{"compound": "N on O's site near the interface of amorphous Al2O3 on amorphous InGaZnO4", "system": "2.5 Å into the amorphous InGaZnO4 from interface 1", "method": "TASK", "remark": "one site in one model; a metastable level in HSE06; the glass itself may hold the carrier; includes a wider rearrangement of the stack; its depth differs with its charge; the same calculation in HSE06 missed its lab check", "(+4/+3) charge transition level above the VBM of amorphous InGaZnO4 [eV]": 1.95}
{"compound": "RhAl", "space_group": "Pm-3m", "system": "Nb migration by the vacancy mechanism, on Al's site, paired with a vacancy of Al", "method": "optB86b-vdW on r2SCAN geometries", "remark": "the same calculation in r2SCAN missed its lab check", "Ea for diffusion at constant cv [eV]": 2.72}
{"compound": "(111)-oriented β-PbF2 surface", "system": "ligand transfer F* + SiCl2(CH3)2 → Cl* + SiFCl(CH3)2, which hands Cl to a top Pb atom (originally bonded to 7 F), 1.35 nm² cell", "method": "ωB97M-V//r2SCAN+rVV10", "remark": "not checked against measurements; may include a rearrangement of the surface", "ΔE from the most strongly bound state found to the isolated products [eV]": 0.68}
{"compound": "reaction Zr(N(CH3)2)4* → Zr(N(CH3)2)3* + N(CH3)2* on Al-terminated D023-ZrAl3(110)", "method": "r2SCAN+rVV10//rev-vdW-DF2", "remark": "this method puts whole depositions too far uphill", "ΔEr (each adsorbed species calculated separately) [eV]": -1.20}
{"compound": "otherwise bare GaSb(110)", "system": "reaction Cl* + H* → HCl(g) (recombinative desorption) at two top atoms that face each other across a trough (Ga-Cl and Sb-H), 1.58 nm² cell", "method": "RPBE//r2SCAN+rVV10", "remark": "r2SCAN+rVV10 missed its lab check on barriers", "barrier height [eV]": 0.47, "reverse activation energy from the adsorbed products [eV]": 0.09, "maximum uphill energy along the full pathway through desorption, from any state to any later one [eV]": 0.47}
{"compound": "reaction Mo(C6H6)2(g) + 2 SiH2I2(g) → MoSi2(s) + 6 C2H2(g) + 2 H2(g) + 4 I(g)", "method": "rev-vdW-DF2", "remark": "this method missed its lab check, putting depositions too far uphill", "ZPE-uncorrected reaction energy (electronic energies only) [eV]": 18.19, "thermodynamic driving force as ΔG of reaction at 200 °C, each gas at 1 bar [eV]": 11.59, "thermodynamic driving force as ΔG of reaction at 300 °C, each gas at 1 bar [eV]": 10.33, "thermodynamic driving force as ΔG of reaction at 400 °C, each gas at 1 bar [eV]": 9.06}
{"compound": "copper", "space_group": "Fm-3m, #225", "system": "brittle cleavage along a (100) sheet of Se solutes occupying Cu lattice sites, 3.92 Se per nm² or 1 per 4 primitive cells of the plane, neutral cell, cut between atomic planes 1.79 Å apart, with Se in the crystal before cleaving", "method": "r²SCAN", "partial charge on selenium from Bader analysis [e]": -0.50, "nearest Se–Cu separation [Å]": 2.527, "expansion perpendicular to the sheet [Å]": 0.27}
{"compound": "reaction HF* → F* + H* on Si-terminated PtSi(011) (axes b < a < c) precovered with 5.7 F per nm²", "system": "1.58 nm² cell", "method": "optB88-vdW//rev-vdW-DF2", "remark": "not checked against measurements; the surface itself rearranges; the layer rearranges into a lower form than its reference; an adsorbed state may be short-lived", "ΔEr (each adsorbed species calculated separately) [eV]": -0.50}
{"compound": "SiF2 adsorbed on Ir(100)", "method": "optB88-vdW//rev-vdW-DF2", "remark": "the same calculation in rev-vdW-DF2 missed its lab check on binding energies", "harmonic ΔG_ads at 200 °C, 10 Pa [eV]": -2.03, "harmonic ΔG_ads at 300 °C, 10 Pa [eV]": -1.78, "harmonic ΔG_ads at 400 °C, 10 Pa [eV]": -1.52}
{"compound": "adsorbate-free Ge-terminated Si(001) surface with 2×1 periodicity", "system": "neutral Te atom on Si's site, 2.36 nm² cell", "method": "rev-vdW-DF2//r2SCAN+rVV10", "remark": "r2SCAN+rVV10 missed its lab check; may include the trapping of the dopant's carrier", "E_seg(9→2), negative = favourable [eV]": -1.76, "energy change on moving the atom from the ninth to the third layer, between dimer rows [eV]": -0.64, "ΔE(9→4) between dimer rows, negative when favorable [eV]": -0.53, "E(layer 6) − E(layer 9) [eV]": -0.21}
{"compound": "*HCOOH → *COOH + *H on CO*-precovered Ru(0001), 5.9 CO* nm⁻²", "system": "1.02 nm² cell", "method": "rev-vdW-DF2", "remark": "the barrier may be too high, as the path starts above the reactants' lowest state", "carbon-hydrogen distance in the activated complex (bond being broken) [Å]": 1.40, "TS imaginary mode frequency with a frozen slab (absolute value) [cm⁻¹]": 450, "net adsorbate charge at the transition state from Bader analysis [e]": -0.45, "ΔZPE‡ (forward) [eV]": -0.16}
{"compound": "bare β-Si3N4(0001)", "system": "reaction SiH3* → SiH2* + H* (further dissociation; following SiH3(NiPr2) → SiH3* + NiPr2*; the grafted Si is bonded to one N of the surface), 1.50 nm² cell", "method": "RPBE//r2SCAN+rVV10", "remark": "not checked against measurements", "activation energy Ea [eV]": 0.46, "reverse barrier [eV]": 0.20}
{"compound": "Rh(111) (clean surface)", "system": "Ga atom (bonded to 3 Cl, and to Rh of the surface) of intact adsorbed GaCl3, coverage 1.01 per nm²", "method": "r2SCAN ΔSCF on r2SCAN+rVV10 geometries", "remark": "its lab check passed, but had no case like this; its calibration, in a metal, may not carry over; at best metastable, as a reacted form is lower", "Ga 2p3/2 binding energy (referenced to the Fermi level, calibrated to one measured line) [eV]": 1116.77}
{"compound": "amorphous oxide with a metal composition of In:Ga:Zn = 4:1:1", "system": "O atom (bonded to 3 In; 3.95 Å from the defect) at an O vacancy with one H 4.0 Å away (charge -1; as H on metal; the missing O was bonded to 4 In; the metals nearest to the vacant site are In at 1.7 Å, In at 1.9 Å, In at 2.0 Å, Zn at 3.7 Å and Ga at 3.8 Å)", "method": "r²SCAN", "remark": "such values missed their lab check; a learned potential made the glass; metals trap two of the electrons, and in HSE06 such forms are almost never as stable as charge +1", "¹⁷O C_Q [MHz]": 4.57, "quadrupolar asymmetry parameter ηQ": 0.53}
{"compound": "diamond (carbon)", "system": "Ge-vacancy complex (V_{C}–Ge_{C}), charge 0, spin 1, about D3d symmetry, nucleus: C with 4 C at 1.53 to 1.56 Å, 1.53 Å from the atom with the most spin, mean of 6 alike", "method": "PBEsol on HSE06 geometries", "A_iso(¹³C) [MHz]": -3.13, "dipolar part of the ¹³C hyperfine interaction, (A∥ − A_iso)/2 [MHz]": 0.47, "site spin magnetisation (Voronoi-cell integration) [electrons]": 0.002}
{"compound": "amorphous oxide with a metal composition of In:Ga:Zn = 1:3:6", "system": "Zn atom (bonded to 4 O; 2.45 Å from the defect) at an O vacancy holding two H (charge +2; as one H on metal and a hydroxyl; the missing O was bonded to 4 Zn; nearest metals Zn at 1.8 Å, Zn at 2.1 Å, Zn at 2.7 Å, Zn at 2.9 Å and Ga at 3.5 Å)", "method": "HSE06 on r2SCAN geometries", "remark": "such values missed their lab check; a learned potential made the glass", "⁶⁷Zn NMR quadrupolar coupling parameter C_Q [MHz]": 29.1}